Computed values

Crystal	Space group	System	Functional	Result
Li₂N₅Ta₃	C2/m	-	BLYP	mean density of states in a window of roughly ±0.4 eV centred on EF 0.177 states/eV per atom
B2 RuAl	Pm-3m	Gd substituting for Ru, 12.5% Gd	HSE06	mean density of states in a window of roughly ±0.4 eV centred on EF 0.299 states/eV per atom; spin polarization near the Fermi level 2.57 %; total magnetization of the cell 7.349 μB; largest single-site spin moment (m_max) 7.178 μB
MgP₂Pd₅Sr	P4/mmm	As replacing P, 1 of 8 replaced	PBEsol	mean density of states in a window of roughly ±0.4 eV centred on EF 0.348 states/eV per atom
Co₄NbPt	F4̄3m	-	r2SCAN+rVV10	mean density of states in a window of roughly ±0.4 eV centred on EF 1.003 states/eV per atom; spin polarization near the Fermi level -61.45 %; largest single-site spin moment (m_max) 1.893 μB
Ta3NbC5	Cm	-	r²SCAN	mean density of states in a window of roughly ±0.4 eV centred on EF 0.338 states/eV per atom; ΔH_mix relative to Ta₄C₅ (I4/m) and Nb₄C₅ (I4/m) 0.221 meV atom⁻¹
In₇Ni₃	Im3̄m	neutral In monovacancy (4-fold site), 40-site supercell	HSE06	mean density of states in a window of roughly ±0.4 eV centred on EF 0.277 states/eV per atom
Zr3IrCoNiAl3	P3	-	r2SCAN+SOC	mean density of states in a window of roughly ±0.4 eV centred on EF 0.510 states/eV per atom
In₂Pt₉Zn	P4/mmm	Cd replacing In, 1 of 4 replaced	HSE12s	mean density of states in a window of roughly ±0.4 eV centred on EF 0.589 states/eV per atom
Sr₂CuO₂Cl₂ (strontium copper oxychloride)	I4/mmm	-	rev-vdW-DF2	mean density of states in a window of roughly ±0.4 eV centred on EF 0.129 states/eV per atom
Co₃Ni₅Pd₂	Cm	-	r2SCAN-L	mean density of states in a window of roughly ±0.4 eV centred on EF 1.207 states/eV per atom; spin polarization near the Fermi level -72.71 %; largest single-site spin moment (m_max) 1.907 μB
LaAuZnAs2	P3m1	Cd substituting for Zn, 1 in 9	HSEsol	mean density of states in a window of roughly ±0.4 eV centred on EF 0.037 states/eV per atom
ordered Hf₀.₅Zr₀.₅NbSi	I4mm	Al replacing Si (next to 4 Hf, 4 Nb and 1 Zr), 1 of 10 replaced	v2-sregTM	mean density of states in a window of roughly ±0.4 eV centred on EF 0.536 states/eV per atom